orthorhombic ZrCaO3 (space group Cmcm) by DFT-LDA (remark: doubtful: it includes the strain energy of another functional's geometry) → heat of formation -3.68 eV/atom; vs measured: ZrCaO3 (perovskite, Pnma): formation enthalpy -1766.9 kJ/mol (298.15 K)